Computed values

Q: What does scalar-relativistic Hartree-Fock give for the Cs–Tl pair (neutral atoms, isolated) (lowest-lying state found, unrestricted orbitals) (remark: unlike r2SCAN's)?
A: The excess of α over β electrons at an interatomic distance of 0.6 Å is 2 and the excess of α over β electrons at an interatomic distance of 0.7 Å is 6.

Task: estimate the optB88-vdW on rev-vdW-DF2 geometries result for an ordered monolayer of the phosphonic acid C6H6F9O3P (R-PO(OH)2 → RPO3H* + ½ H2, R = 1H,1H,2H,2H-perfluorohexyl) on bare Cu(111) (3.64 molecules per nm², 2 per cell) (remark: not checked against measurements; noisy by about 0.05 eV).
Answer: bare-surface work function Φ_0 5.06 eV

Q: What does r2SCAN with HSE06 band edges give for a Ni(Ge) center in ordered Ge0.25Si0.75 [No. 115] (chemically ordered alloy) (remark: a further charge may be stable; this method missed its lab check)?
A: The highest stable defect charge state is 0.00 e and the minimum stable charge state is -1 e.

Q: What does r2SCAN-D4/SMD//B3LYP-D4 give for the Si(SiH3)2(OH)-SiH3 + HO2⁻ reaction in water (Si–Si bond oxidation, silicon cluster model) (1 further explicit water, etchant at 1 mol/L, an alternative to the lowest path found, multistep oxidation) (remark: this method missed its lab check; the vibrations don't confirm a saddle; with so few waters the separated reactants lie too high, so the etchant seems too reactive)?
A: The Δ‡G at 25 °C (greatest increase from the reactants or any preceding local minimum) is 39.1 kJ mol⁻¹.

Q: What does r2SCAN+rVV10 give for a Sc(Sn) center in α-tin monoxide?
A: The nearest-neighbor Sc-O distance (charge state +1) is 2.06 Å and the scandium displacement from the lattice site in the +1 charge state is 0.25 Å.

Task: estimate the r²SCAN result for Ga-site Mg at a perfect 60° dislocation with Ga core in gallium arsenide [No. 216] (Burgers vector 1/2⟨110⟩, line along ⟨110⟩, glide plane (111), core structure: glide set, with a 5/7 ring and a single period, one defect per 16.0 Å of line).
Answer: shortest interatomic distance to Mg at the core in charge state -1 2.57 Å, net atomic charge of Mg at the dislocation core from Löwdin population analysis, charge state -1 1.42 e, distance of the lowest-energy site from the dislocation core centre, charge state -1 3.5 Å and excess Voronoi volume, in the undecorated dislocation core, of the lowest-energy site for defect charge -1 10.3 %

Q: What does PBEsol give for an SnS-type monolayer of GeSe (at -2% strain along the zigzag axis with the other axis held, uniform polarization reversal at fixed lattice) (remark: not checked against measurements)?
A: The polarisation switching barrier is 28.06 meV per 4-atom cell.

Task: estimate the DD-r2SCAN result for Cu on Hf's site in monoclinic HfO2 [P21/c] (net spin 1 μB at charge 0 and 2 μB at charge -1, in a metastable form at charge 0) (remark: the same atoms are lower as another defect; may be a broken-symmetry spin state; the spin is unsure; such values missed their lab check).
Answer: effective harmonic phonon energy of the q = 0 potential energy curve in the 0/-1 configuration coordinate diagram 28 meV, E_rel (q = -1, from the q = 0 geometry) 1.26 eV, Huang–Rhys S of the final charge state -1 after a vertical transition at the geometry of charge state 0 35, effective harmonic phonon energy of the q = -1 potential energy curve in the 0/-1 configuration coordinate diagram 31 meV and spectral width of the emission at T = 0 K (e⁻ capture, initial q = 0) 0.54 eV

Q: What does PBE0-D3(BJ) give for gaseous TaCl4(hfac) (hfac: hexafluoroacetylacetonato)?
A: The minimum Ta-Cl distance from the central atom to a ligand is 2.269 Å, the d_max(Ta-Cl), center to ligand is 2.319 Å, the central-atom-to-ligand Ta-O distance is 2.097 Å, the IAO charge on the central Ta is 1.43 e and the net Bader charge on the Ta center is 2.78 e.

Q: What does HSE06 give for O vacancy with added S near the amorphous Al2O3/amorphous InGaZnO4 interface (within non-crystalline InGaZnO4, 1.5 Å from interface no. 1) (remark: one site in one model; a nearby site is lower; a lower state of another sort isn't counted; a lower structure may be missing; not checked against measurements)?
A: The E_b(S) at constant q = +2 (vs. free S atom, E_b > 0 means bound) is 2.90 eV, the energy gain on capture of a free S atom (positive if bound), Fermi level at the a-InGaZnO4 valence band maximum is 2.90 eV, the binding energy of S relative to a free S atom (positive if bound), Fermi level at midgap of amorphous InGaZnO4 is 2.90 eV and the energy released on binding a free S atom, with the Fermi level at the conduction-band minimum of amorphous InGaZnO4 is 4.36 eV.

Task: estimate the HSE06 ΔSCF on r2SCAN geometries result for a Sb(Hf) center in ordered Hf0.5Zr0.5O2 [No. 7] (polar orthorhombic phase, Hf and Zr in alternate (001) planes, charge +1, atom: Zr with 7 O at 2.02 to 2.32 Å, 3.5 Å from the defect) (remark: such values missed their lab check, which had only other elements).
Answer: Zr 3d core-level shift relative to the perfect crystal 0.24 eV

Task: estimate the transition-state theory on optB88-vdW//r2SCAN+rVV10 result for the reaction [CH3S]* + HfCl4 → Cl* + [CH3S]HfCl3 at a full inhibitor layer of methanethiol (bound by MeSH → CH3S* + ½ H2; 8.1 per nm²) on bare (110) face of tungsten (1.48 nm² surface unit cell, gas-phase pressure of 10 Pa) (remark: not checked against measurements; from a constrained structure, not a true saddle; with estimated vibrations).
Answer: log10[k(250 °C)/s⁻¹] for the adsorbed precursor state reacting -8.4